DFT results

Crystal  Space group  Theory  Heat of formation [eV per atom]
MgZnHfSe4  No. 12  PBE  -0.98